orthorhombic MoHgB (Imma) was studied in PBE0, where its total magnetic moment per atom equals 0.00 μB/atom.
Within GGA-PBEsol, Rb6BaBi4Hf4O18 (P2/m) is found to have a total magnetic moment per atom of 0.00 μB/atom.
Within r²SCAN, orthorhombic TaBe (Cmcm) is found to have a total magnetic moment per atom of 0.00 μB/atom.
trigonal Zn18NiS18 (P3m1) was studied in HSE, where its total magnetic moment per atom equals 0.00 μB/atom.
Within r²SCAN, MgZnSeS (P3m1) is found to have a total magnetic moment per atom of 0.00 μB/atom.
Within r²SCAN, cubic PaPt (Pm-3m) is found to have a total magnetic moment per atom of 0.38 μB/atom.
Within r2SCAN+U, 2H-BaMnO3 (P6_3/mmc) is found to have a total magnetic moment per atom of 0.00 μB/atom.
Within r2SCAN+rVV10, tetragonal CsTa4Ni20Cu4Te4 (P4/mmm) is found to have a total magnetic moment per atom of 0.00 μB/atom.
rhombohedral Li3Ti3Ta5Co8Si8 (R3m) was studied in r²SCAN, where its total magnetic moment per atom equals 0.00 μB/atom.
Within r2SCANh, LiPrMo2O8 (P2/c) (remark: 4f moments left out) is found to have a total magnetic moment per atom of 0.00 μB/atom.
Within r2SCANh, Cu8HgCd15In7BS32 (P1) is found to have a total magnetic moment per atom of 0.00 μB/atom.
Within r2SCAN+rVV10, trigonal Hf2CI2 (P-3c1) is found to have a total magnetic moment per atom of 0.00 μB/atom.
LaSc2S4 (Cmcm) was studied in r²SCAN, where its total magnetic moment per atom equals 0.00 μB/atom.
LiTlBaMgMoO4(PO4)2 (P-3) was studied in r2SCAN+rVV10, where its total magnetic moment per atom equals 0.00 μB/atom.
Within r²SCAN, CaZrSb2 (P-3m1) is found to have a total magnetic moment per atom of 0.00 μB/atom.
tetragonal ScZr3Si4Te4 (P4mm) was studied in r2SCAN+rVV10, where its total magnetic moment per atom equals 0.00 μB/atom.